Computed values

With HSE, we obtain for interstitial H near the Ge(001)/HfO2 interface (0.5 Å into the Ge from interface 2, the lower (001) face of Ge against HfO2, bonded to 1 O at charge +1, bonded to 1 O at charge -1) (remark: one site in one model; the H stays a proton, with its electrons on the stack's own atoms; its depth differs with its charge) a net spin magnetic moment in charge state -1 of 0.00 Bohr magnetons, a distance from the H atom to its nearest bonded neighbor, O, in the -1 charge state of 0.961 Å and an IAO-based partial atomic charge on H at total charge -1 of 0.39 e.

With HSE, we obtain for missing O atom near the interface of amorphous Y2O3 with amorphous SiO2 (0.2 Å deep in the a-SiO2 layer measured from interface 1, bonded to 2 Si and 1 Y) (remark: one site in one model) a net spin magnetic moment in charge state +1 of 1 Bohr magnetons, a minimum Si–Si distance across the vacancy (q = +1) of 2.78 Å and a max. Hirshfeld spin per atom (Si, q = +1) of 0.30 Bohr magnetons.

Calculations on interstitial O near the Si(001)/SiO2 interface (bonded to 2 Si (charge +2) or 2 Si (charge -2), 0.4 Å into Si from interface 1) with HSE (remark: one site in one model; its rebonding leaves an atom further out short of a bond) yield a net spin magnetic moment in charge state -2 of 0.00 Bohr magnetons, a distance from the O atom to its nearest bonded neighbor, Si, in the -2 charge state of 1.596 Å and an IAO-based partial atomic charge on O at total charge -2 of -0.93 e.

With HSE, we obtain for interstitial H near the interface of HfO2 on GaN(0001) (0.1 Å into the GaN from interface 2, the N face, (000-1), of GaN against HfO2, bonded to 1 N at charge +1, bonded to 3 Hf at charge -1) (remark: one site in one model) a net spin magnetic moment in charge state +1 of 0.00 Bohr magnetons, a distance from the H atom to its nearest bonded neighbor, N, in the +1 charge state of 1.033 Å and an IAO-based partial atomic charge on H at total charge +1 of 0.29 e.

With RPBE-D3(0) on r2SCAN+rVV10 geometries, we obtain for one hydrogen atom on free-standing monolayer hexagonal BN with a Stone–Wales defect (site reached on arriving from below, the relaxed defect's two sides being inequivalent and one designated upper) (remark: the atom heals the defect) a total spin magnetic moment of 1 Bohr magnetons.

Calculations on an As vacancy near the interface of In0.5Al0.5As strained in-plane to the In0.5Ga0.5As(001) lattice (3.7 Å deep in In0.5Ga0.5As from interface 1, site coordinated by 2 Ga and 2 In) with HSE (remark: one site in one model) yield a net spin magnetic moment in charge state 0 of 1 Bohr magnetons, a minimum In–In distance across the vacancy (q = 0) of 3.01 Å and a max. Hirshfeld spin per atom (Ga, q = 0) of 0.34 Bohr magnetons.

Calculations on a C vacancy with added H near the interface of nitrided SiO2 on the polar faces of 4H-SiC (depth 3.8 Å into 4H-SiC measured from interface 1, the (0001) Si face of 4H-SiC facing nitrided SiO2) with HSE (remark: one site in one model; the passivant doesn't stay bonded at the defect; the defect moves or rebonds away from this site) yield a net spin magnetic moment in charge state -1 of 0.00 Bohr magnetons, a distance from the H atom to its nearest bonded neighbor, C, in the -1 charge state of 1.090 Å and an IAO-based partial atomic charge on H at total charge -1 of 0.18 e.

Calculations on near-interface N_O plus H in an a-SiO2/a-InGaZnO4 stack (depth in a-InGaZnO4 = 1.1 Å, relative to interface 2) with HSE (remark: one site in one model) yield a net spin magnetic moment in charge state +1 of 1 Bohr magnetons and a max. Hirshfeld spin per atom (N, q = +1) of 0.79 Bohr magnetons.

With HSE, we obtain for a silicon vacancy near the interface of silicon pseudomorphic to Si0.75Ge0.25(001) (Δz = 7.4 Å into Si from interface 1, site with coordination 4 (all Si)) (remark: one site in one model) a net spin magnetic moment in charge state -2 of 0.00 Bohr magnetons and a minimum Si–Si distance across the vacancy (q = -2) of 2.64 Å.

Calculations on a missing silicon atom near the interface of pseudomorphic Si0.5Ge0.5 on Si(001) (Δz = 4.8 Å into Si from interface 1, site with coordination 4 (all Si)) with HSE (remark: one site in one model) yield a net spin magnetic moment in charge state -1 of 1 Bohr magnetons, a minimum Si–Si distance across the vacancy (q = -1) of 2.81 Å and a max. Hirshfeld spin per atom (Si, q = -1) of 0.43 Bohr magnetons.

With rev-vdW-DF2 on r2SCAN+rVV10 geometries, we obtain for a single P atom on free-standing monolayer 1H-WSe2 with two Se vacancies, one per face, as close together as possible (in its as-landed position) a total spin magnetic moment of 1 Bohr magnetons.

With HSE, we obtain for a dangling Si bond with mixed Si2O back-bonding and added S, near the interface of HfO2/SiO2 on Si(001) (distance from interface 4 0.5 Å, within Si, underside (001) face adjoining SiO2) (remark: one site in one model; the passivant also bonds to other atoms; its rebonding leaves an atom further out short of a bond) a net spin magnetic moment in charge state 0 of 1 Bohr magnetons, a distance from the S atom to its nearest bonded neighbor, Si, in the 0 charge state of 2.147 Å, an IAO-based partial atomic charge on S at total charge 0 of -0.42 e and a max. Hirshfeld spin per atom (Si, q = 0) of 0.50 Bohr magnetons.